Simulation summary

The (100) surface of VO(AsO4) (Pnma) (ending in O over O2As) was studied in DFT (r2SCAN), where its E_SS − E_V (filled surface states) equals 0.54 eV and its tensile surface stress τ averaged over in-plane directions equals 1.6 N/m.
Within DFT (r2SCAN), the (001) surface of Ba(BF4)2 (C2/m) (ending in 2 F over B) is found to have an E_SS − E_V (filled surface states) of 0.44 eV and a tensile surface stress τ averaged over in-plane directions of 0.5 N/m.
LaO6SbTi(2-1-12) surface (P312) (terminated by O over 2 O) was studied in DFT (r2SCAN), where its E_SS − E_V (filled surface states) equals 0.71 eV and its tensile surface stress τ averaged over in-plane directions equals 1.2 N/m.
K4Mo2O6S2·3H2O(001) surface (C2/c) (terminated by OH over K) was studied in DFT (r2SCAN), where its E_SS − E_V (filled surface states) equals 0.23 eV and its tensile surface stress τ averaged over in-plane directions equals 0.5 N/m.